Computed values

Q: What does TASK give for interstitial H at the interface between SiO2 and Si0.75Ge0.25(001) strained to the Si lattice (0.9 Å inside a-SiO2 from interface 2, coordinated by 1 O (q = +1) or 1 Si (q = -1)) (remark: one site in one model; its rebonding leaves an atom further out short of a bond; the same calculation in HSE06 missed its lab check)?
A: The thermodynamic charge transition level ε(+1/0) referenced to the Si0.75Ge0.25 valence band maximum is 0.07 eV.

Task: estimate the rev-vdW-DF2 result for an ordered monolayer of the silanetriol C12H28O3Si (O-H* + R-Si(OH)3 → O-Si(OH)2R* + H2O, R = dodecyl) on hydroxylated monoclinic-phase HfO2 (001), bridging OH density 7.6 per nm² (3.79 molecules per square nanometre, with 1 in the computational cell) (remark: this kind of calculation missed its lab check; such tilts were far too large; the silanes aren't cross-linked).
Answer: off-normal tilt of the molecular chains 47 degrees

Q: What does transition-state theory on r2SCAN+rVV10 give for the reaction La-O + H2 → La-H + H-O of one molecule with one La-O bond in amorphous La2Si2O7 (at one 2.64 Å bond picked as typical, with the attacked La bonded to 8 O, and the leaving O to 1 Si and 3 La at angles of 94°, 98° and 113° to the bond) (remark: not checked against measurements; a learned potential made the glass; other bonds change too; may be several orders of magnitude too high; the search is unsure in glasses with a metal; the attacked bond doesn't fully break; no tunnelling or back reaction)?
A: The common logarithm of the rate constant in s⁻¹ at T = 25 °C, given a molecule neighboring the bond is -22.0 and the base-10 logarithm of the per-bond reaction rate in s⁻¹ under equilibrium with the gas phase (p = 1 bar, T = 25 °C) is -30.3.

Task: estimate the HSE06-D3(BJ)//r2SCAN+rVV10 result for the reaction Ge-H* + WF6 → Ge-WF5* + HF (ligand exchange on a hydrogen-ended surface) on H-terminated Ge(111) with one H per top-layer Ge atom (surface supercell of 1.25 nm²) (remark: not checked against measurements).
Answer: E(separated products) − E(separated reactants) 0.57 eV, reaction energy from separated reactants to adsorbed products, before desorption 0.53 eV and desorption energy of the volatile product 0.04 eV

Task: estimate the DD-PBE0 on r2SCAN geometries result for molybdenum interstitial in amorphous Sc2O3 (q = 0, average of the lowest-energy sites of the cells) (remark: not checked against measurements; a learned potential made the glass).
Answer: solution energy (atomic Mo reference) -1.23 eV

Q: What does GGA-PBEsol give for in-plane Re diffusion at the Ir(111)/TiN(111) coincidence interface (Ti-terminated TiN) (16:13 surface unit cells, twist angle 13.9°, in-plane strain in TiN of 0.8% and 0.8%) (remark: the same calculation in r2SCAN missed its lab check; an idealized interface; metastable, as the host can rebuild around the defect; not relaxed in its magnetic state)?
A: The energy of the Re–vacancy pair on the Ir lattice sites above the Re ground-state configuration there is 1.38 eV.

Task: estimate the rev-vdW-DF2 with spin-orbit coupling result for a parallel two-layer stack with PtS2 (AbC) below and MgCl2 (BcA) above (stacking written from the bottom layer up, anion sites capitalized, lattice mismatch fully accommodated by strain) (remark: not checked against measurements).
Answer: vacuum-aligned VBM (upper-side vacuum as zero, at 0.30 of the Γ-to-K path) -6.326 eV, contribution of layer 1 from the bottom to the valence band maximum 97 %, contribution of layer 2 from the bottom to the valence band maximum 3 %, vacuum-aligned CBM (top-side vacuum, 0.46 of the way from Γ to M) -4.671 eV, proportion of the conduction-band-edge state localised in layer 1 from the bottom 99 % and proportion of the conduction-band-edge state localised in layer 2 from the bottom 1 %

Task: estimate the rev-vdW-DF2 result for Si migration toward the surface in a ferromagnetic Ni(100) slab (1.8 silicon atoms per square nanometre, from its most stable site 2.15 to 4.3 Å down to its most stable site on the surface) (remark: not checked against measurements; metastable, as a structure with a displaced host atom lies over 1 eV lower; the saddle leads to a state with a displaced host atom; not the effective barrier, as the route passes a lower minimum that would trap the atom).
Answer: ETS − EIS without zero-point energy 0.12 eV